Simulation summary

compound  case  functional  remark  Ea of defect diffusion in charge state +1, 100–400 °C [eV]  common logarithm of the pre-exponential diffusion constant D₀ in cm² s⁻¹, charge state +1, 100 to 400 °C
amorphous indium gallium magnesium oxide (In:Ga:Mg = 1:1:1 in atomic ratio) with interstitial hydrogen  154-atom model no. 5  DD-PBE0 + transition-state theory with r2SCAN prefactors  a learned potential made the glass; the activation energy is too high, to judge by measurements on In-Ga-Zn oxides  1.99  0.3
H at an interstitial site in amorphous In-Si oxide (In:Si = 5:1 at. ratio)  155-atom model no. 1  HSE06 + transition-state theory with r2SCAN prefactors  a learned potential made the glass; the activation energy is too high, to judge by measurements on In-Ga-Zn oxides  1.08  -2.1
amorphous indium gallium zinc oxide (In:Ga:Zn = 5:1:3 in atomic ratio) with interstitial hydrogen  168-atom model no. 4  HISS + transition-state theory with r2SCAN prefactors  a learned potential made the glass; the activation energy is too high, to judge by measurements  1.04  -2.9
H at an interstitial site in amorphous In-Sn oxide (In:Sn = 5:1 at. ratio)  155-atom model no. 1  r2SCAN + transition-state theory  a learned potential made the glass; the activation energy is too high, to judge by measurements on In-Ga-Zn oxides  1.22  -2.0